{"formula": "a free-standing (001) film of 3 cation layers cut from polar orthorhombic (Pca21) HfO2", "case": "polar axis c, bare", "xc": "LDA on r²SCAN+rVV10 geometries", "remark": "not checked against measurements; it may have no barrier to the lower form; only metastable", "ΔE_vac (P+ surface minus P− surface) [eV]": -2.37}